According to DD-PBE0 on HSE06 geometries, Mn on the Sn site in rutile tin dioxide (Q = +1, S = 2, pseudo-C2v symmetry) has a total net spin on manganese atoms of 2.95 electrons, a total net spin on oxygen atoms of 1.04 electrons and a total net spin on tin atoms of 0.01 electrons.